Computed values

We ran r²SCAN on BaMg2Ag4Zn (R-3m) and found that its states at the Fermi level per eV per atom of its element (Ba 5d) is 1.01, its states at the Fermi level per eV per atom of its element (Ag 4d) is 0.030 and its states at the Fermi level per eV per atom of its element (Zn 3d) is 0.004.
When Ca2Au2Al6Si3 (I4mm) is calculated with r²SCAN, the states at the Fermi level per eV per atom of its element (Ca 3d) is 0.28, the states at the Fermi level per eV per atom of its element (Au 5d) is 0.051, the states at the Fermi level per eV per atom of its element (Al 3p) is 0.20 and the states at the Fermi level per eV per atom of its element (Si 3p) is 0.17.
When Sr3Cu9Si2 (Immm) is calculated with r²SCAN, the states at the Fermi level per eV per atom of its element (Sr 4d) is 0.45, the states at the Fermi level per eV per atom of its element (Cu 3d) is 0.10 and the states at the Fermi level per eV per atom of its element (Si 3p) is 0.49.
We ran r²SCAN on Sc3TaMn8 (P1) and found that its states at the Fermi level per eV per atom of its element (Sc 3d) is 0.71, its states at the Fermi level per eV per atom of its element (Ta 5d) is 0.99 and its states at the Fermi level per eV per atom of its element (Mn 3d) is 0.55.
We ran r²SCAN on Mg3Rh2PdSn3 (P-62m) and found that its states at the Fermi level per eV per atom of its element (Rh 4d) is 0.31, its states at the Fermi level per eV per atom of its element (Pd 4d) is 0.061, its states at the Fermi level per eV per atom of its element (Sn 5s) is 0.058 and its states at the Fermi level per eV per atom of its element (Sn 5p) is 0.21.
We ran r²SCAN on ScNi15Ge4 (P4/mmm) and found that its states at the Fermi level per eV per atom of its element (Sc 3d) is 0.13, its states at the Fermi level per eV per atom of its element (Ni 3d) is 0.71, its states at the Fermi level per eV per atom of its element (Ge 4s) is 0.020 and its states at the Fermi level per eV per atom of its element (Ge 4p) is 0.13.
We ran r²SCAN on La12Pd5Sn (Immm) and found that its states at the Fermi level per eV per atom of its element (La 5d) is 1.04, its states at the Fermi level per eV per atom of its element (La 4f) is 0.10, its states at the Fermi level per eV per atom of its element (Pd 4d) is 0.12, its states at the Fermi level per eV per atom of its element (Sn 5s) is 0.025 and its states at the Fermi level per eV per atom of its element (Sn 5p) is 0.33.
We ran r²SCAN on Hf2ZrC2 (R-3m) and found that its states at the Fermi level per eV per atom of its element (Hf 5d) is 0.81, its states at the Fermi level per eV per atom of its element (Zr 4d) is 0.28 and its states at the Fermi level per eV per atom of its element (C 2p) is 0.11.
We ran r²SCAN on Pu4Sb2AsN2 (C2/m) and found that its states at the Fermi level per eV per atom of its element (N 2p) is 0.027.
When Ca3Pd7Al2 (R-3m) is calculated with r²SCAN, the states at the Fermi level per eV per atom of its element (Ca 3d) is 0.25, the states at the Fermi level per eV per atom of its element (Pd 4d) is 0.17 and the states at the Fermi level per eV per atom of its element (Al 3p) is 0.47.
When WNi4Pt (F-43m) is calculated with r²SCAN, the states at the Fermi level per eV per atom of its element (W 5d) is 0.72, the states at the Fermi level per eV per atom of its element (Ni 3d) is 0.73 and the states at the Fermi level per eV per atom of its element (Pt 5d) is 0.24.
When Ca2La3Ge3 (P63/mcm) is calculated with r²SCAN, the states at the Fermi level per eV per atom of its element (Ca 3d) is 0.050, the states at the Fermi level per eV per atom of its element (La 5d) is 0.14, the states at the Fermi level per eV per atom of its element (La 4f) is 0.018, the states at the Fermi level per eV per atom of its element (Ge 4s) is 0.001 and the states at the Fermi level per eV per atom of its element (Ge 4p) is 0.079.
We ran r²SCAN on Ta6GaSb (Pm-3) and found that its states at the Fermi level per eV per atom of its element (Ta 5d) is 1.44, its states at the Fermi level per eV per atom of its element (Ga 4s) is 0.029, its states at the Fermi level per eV per atom of its element (Ga 4p) is 0.31, its states at the Fermi level per eV per atom of its element (Sb 5s) is 0.025 and its states at the Fermi level per eV per atom of its element (Sb 5p) is 0.17.
We ran r²SCAN on YbMgGe (Pnma) and found that its states at the Fermi level per eV per atom of its element (Yb 5d) is 0.22, its states at the Fermi level per eV per atom of its element (Yb 4f) is 1.64, its states at the Fermi level per eV per atom of its element (Ge 4s) is 0.007 and its states at the Fermi level per eV per atom of its element (Ge 4p) is 0.12.
We ran r²SCAN on ZrRu5Al4 (P4/mmm) and found that its states at the Fermi level per eV per atom of its element (Zr 4d) is 0.28, its states at the Fermi level per eV per atom of its element (Ru 4d) is 1.13 and its states at the Fermi level per eV per atom of its element (Al 3p) is 0.23.
We ran r²SCAN+rVV10 on TiTa2S6 (C2/m) and found that its states at the Fermi level per eV per atom of its element (Ti 3d) is 0.93, its states at the Fermi level per eV per atom of its element (Ta 5d) is 0.85 and its states at the Fermi level per eV per atom of its element (S 3p) is 0.15.